180° ferroelectric domain wall on (110) in tetragonal PbTiO$_3$, +1% biaxial strain, ⊥ P$_s$; r²SCAN+rVV10; average length of the bonds formed by Pb within a ferroelectric domain 2.659 Å; average length of the bonds formed by Ti within a ferroelectric domain 2.007 Å; mean Pb bond length at the domain wall 2.829 Å; mean Ti bond length at the domain wall 2.004 Å; ⟨d(Pb)⟩, saddle point of wall motion 2.830 Å; ⟨d(Ti)⟩, saddle point of wall motion 2.002 Å
defect pyrochlore phase of PbSnO$_3$, stress-free, space group Ima2; r²SCAN+rVV10 (remark: not checked against measurements; the defect-pyrochlore cell's phonons weren't tested); mean distance between lead and its coordinating neighbours 2.308 Å; Pb-site ECoN 3.1; mean distance between tin and its coordinating neighbours 2.062 Å; Sn-site ECoN 5.9
defect pyrochlore phase of PbHfO$_3$, stress-free, space group Ima2; r²SCAN+rVV10 (remark: not checked against measurements; the defect-pyrochlore cell's phonons weren't tested); mean distance between lead and its coordinating neighbours 2.295 Å; Pb-site ECoN 3; mean distance between hafnium and its coordinating neighbours 2.078 Å; Hf-site ECoN 5.9